DFT results

We ran r2SCAN on wurtzite zinc(II) selenide and found that its vib. free energy (50 K) is 28 meV per atom, its vib. free energy (100 K) is 23 meV per atom, its vib. free energy (200 K) is 2 meV per atom, its vib. free energy (298 K) is -30 meV per atom, its vib. free energy (600 K) is -173 meV per atom and its vib. free energy (1000 K) is -421 meV per atom.